Calculated properties

tetragonal Sr$_2$MnSnO$_6$ (P4/mmm)
functional: DFT (PBEsol)
remark: not the ground state
max. atomic spin moment m$_s$: 2.656 μB

monoclinic K$_2$Mn$_2$CoO$_4$ (C2/c)
functional: r2SCAN meta-GGA
max. atomic spin moment m$_s$: 4.340 μB